Computed values

* Sc₄RhIr₃ [I4/mmm, tetragonal]: r²SCAN DOS at the Fermi level 0.24 per eV per atom
* Tl₂PbS₃ [Immm, orthorhombic]: r2SCAN+rVV10 first-neighbor distance r(Pb–S) 2.86 Å, first-neighbor distance r(Tl–S) 2.86 Å